Formula & Space group & System & Method & Remark & Defect formation enthalpy ΔH$_{f}$ [eV] \\
\hline
TiTaV2O6 & R3 & neutral Ta-on-V antisite (site 1 of 2), 40-atom cell, from the pure elements & DFT (r2SCAN) & doubtful & 1.52 \\